Simulation summary

Task: estimate the PBE+U result for Ag4MnAuO5 (space group Cmcm).
Answer: volume 14.8 Å³ per atom

Task: estimate the MACE-MPA-0 (machine-learned potential) result for InZr4Hf3 (space group Pmm2).
Answer: volume 22.8 Å³ per atom